Compound & Symmetry & System & Method & Remark & Result \\
\hline
a free-standing (001) film of 6 cation layers cut from polar orthorhombic (Pca21) Hf0.5Zr0.5O2 & - & polar axis c, Hf and Zr in alternate planes, 1×2 cell, with 2 × (OH⁻ added on the positive face and H⁺ added on the negative face), doped with 1 Ge for Hf per 53 Å² cell, dopants in the outermost cation layer at the polarization's negative face & LDA on r2SCAN+rVV10 geometries & the same calculation in r2SCAN+rVV10 missed its lab check; includes a lasting rearrangement of the host & segregation energy from the film's middle (negative if favorable) -1.188 eV per Ge \\
Ruddlesden-Popper Sr$_3$Ti$_2$O$_7$ with 1 Ti replaced by Zr per 2 formula units & - & stress-free, space group C2, the ideal Ruddlesden-Popper cell's axes a ≤ b, single domain at 0 K and fixed strain & r2SCAN+rVV10 with PBEsol's Born charges and ε∞ & this method missed its lab check; functionals disagree over twofold along one direction; the cell is polar, so this may be a frozen ferroelectric's response & mean static permittivity 139; static permittivity along a 195; static permittivity along b 195; static permittivity along c 27.1 \\
β-trisilicon tetranitride & - & Mg incorporated on the Si sublattice ($\mathrm{Mg_{Si}}$), charge -1, Cs symmetry, atom: the defect's Mg, with 4 N as neighbours & r²SCAN & - & single-atom (Einstein) wavenumber (stiffest axis, with all other atoms held) 507 cm-1; single-atom (Einstein) wavenumber (middle axis, with all other atoms held) 463 cm-1; single-atom (Einstein) wavenumber (softest axis, with all other atoms held) 384 cm-1 \\
monoclinic HfO2 & P21/c & Zr on Hf's site next to interstitial H, charge +1, atom: O with 1 H at 0.98 Å, 2 Hf at 2.18 to 2.19 Å and 1 Zr at 2.30 Å, 1.0 Å from the defect & r²SCAN & - & Bader charge of O (ground state) -1.34 e; change in the Bader charge of O (from the perfect crystal) -0.05 e \\
a-In–Ga–Zn–O with cation ratio In:Ga:Zn = 2:2:1 & - & Zn atom (bonded to 4 O; 2.60 Å from the defect) at interstitial H (charge +1; as a hydroxyl; nearest metals Zn at 2.3 Å, In at 2.5 Å, Zn at 2.6 Å, In at 2.6 Å and In at 2.8 Å) & HSE06 on r2SCAN geometries & such values missed their lab check; a learned potential made the glass & quadrupole coupling C_Q of ⁶⁷Zn 28.3 MHz \\
gas-phase reaction CoCp(CO)(PH3) → CoCp(CO) + PH3 & - & - & a collision-limit estimate on PBE0-D3(BJ) & not checked against measurements & log10 of an upper bound on the high-pressure rate constant in s⁻¹ (200 °C) 9.5; log10 of an upper bound on the high-pressure rate constant in s⁻¹ (300 °C) 11.1; log10 of an upper bound on the high-pressure rate constant in s⁻¹ (400 °C) 12.2 \\
clean GaAs(110) surface with an adsorbed Ti_3 cluster & - & most stable isomer identified, with any surface reaction & r2SCAN+rVV10 & an atom lies within the surface; it reacts with the surface, and a lower structure may well be missing & shortest Ti-Ti distance within the cluster 2.65 Å; shortest distance to a surface As atom 2.45 Å; net Bader charge on the cluster 3.73 e; net Hirshfeld spin moment on the cluster 1.8 μB; adhesion energy against the free cluster frozen in this shape (positive if bound) 10.59 eV \\
HF$_2$⁻ attack on a Hf(OH)$_3$-OHf(OH)$_3$ cluster representing HfO$_2$ with Hf–O bond rupture in aqueous medium & - & microsolvated by 2 extra waters, 1 mol/L etchant, metal binds the entering ligand first & LC-ωPBE-D3(BJ)/SMD//B3LYP-D4 & this method missed its lab check; includes the metal's uptake of water; the metal may hold too few waters; forms with a further bridge, which can be much lower, were left out & Gibbs energy of the reactant complex relative to the separated reactants (25 °C) -33.6 kJ/mol; Gibbs energy of the first transition state relative to the separated reactants (Hf-F forms, 25 °C) -19.9 kJ/mol; Gibbs energy of the first intermediate relative to the separated reactants (with the bond whole and a new group other than water on the metal, 25 °C) -98.6 kJ/mol; Gibbs energy of the second transition state relative to the separated reactants (H transfer, 25 °C) -84.3 kJ/mol; Gibbs energy of the second intermediate relative to the separated reactants (with the bond whole and a new group other than water on the metal, 25 °C) -107.9 kJ/mol; Gibbs energy of the third transition state relative to the separated reactants (Hf-F forms, 25 °C) -87.4 kJ/mol \\
Mo_W at the (112)[1-10] symmetric tilt grain boundary in C11b WSi$_2$ & - & areal solute density 1/0.82 nm⁻² & GGA-PBEsol & not checked against measurements & segregation energy from a substitutional site in bulk WSi2 (negative if bound) (most stable site) -0.01 eV \\
isolated Mo adatom on a pseudomorphic Rh monolayer on Ru(0001) & - & - & transition-state theory on PBEsol with r2SCAN+rVV10's prefactor & not checked against measurements; the added element's arrangement is assumed & rate per path of hopping in the easiest direction (25 °C) 3800 s⁻¹; rate per path of hopping in the easiest direction (100 °C) 240000 s⁻¹; rate per path of hopping in the easiest direction (250 °C) 2.8e+07 s⁻¹; rate per path of hopping in the easiest direction (400 °C) 3.8e+08 s⁻¹ \\
amorphous In-Ga oxide (In:Ga = 1:2) & - & Ga atom (bonded to 4 O; 3.97 Å from the defect) at an O vacancy (charge +2; the missing O was bonded to 4 Ga; nearest metals Ga at 2.1 Å, Ga at 2.1 Å, Ga at 2.1 Å, Ga at 2.2 Å and Ga at 3.3 Å) & r²SCAN & such values missed their lab check; a learned potential made the glass & quadrupole coupling C_Q of ⁷¹Ga -11.9 MHz; field-gradient asymmetry η 0.57 \\
Ti(HF)(NH)F$_2$* fragmentation step giving Ti(NH)F$_2$* + HF* on a TiN(100) slab with an N/Ti mixed termination & - & - & r2SCAN+rVV10//rev-vdW-DF2 & the same calculation in rev-vdW-DF2 missed its lab check; freeing the products takes more than this barrier; no saddle, as the path falls straight to the products; a reactant or product has no intact minimum & energy of the proposed path's top above the adsorbed reactant 0.21 eV \\